DFT results

the gas-phase dissociative electron attachment e⁻ + SiPh(OMe) → Si(OMe)⁻ + Ph by CCSD(T)//ωB97X-D3(BJ) (remark: not checked against measurements) -> thermochemical threshold energy at 0 K 3.26 eV